Computed values

formula & symmetry & case & theory & ²⁷Al nuclear quadrupole coupling constant (NQCC) [MHz] & ∫(ρ↑ − ρ↓) dV over the atom's Voronoi cell [electrons] \\
\hline
wurtzite AlN & P63mc & Be on Al's site next to Ge on Al's site, charge +1, spin 1/2, about C1 symmetry, nucleus: Al with 4 N at 1.87 to 1.90 Å, 1.89 Å from the atom with the most spin & r²SCAN on HSE06 geometries & 4.86 & -0.004 \\
alpha-Al$_2$O$_3$ & - & C–Cl defect pair ($\mathrm{C_{O}}$–$\mathrm{Cl_{O}}$), charge 0, spin 1/2, about C1 symmetry, nucleus: Al with 5 O at 1.89 to 2.06 Å and 1 C at 1.91 Å, 1.91 Å from the atom with the most spin & r²SCAN on HSE06 geometries & -13.7 & 0.012 \\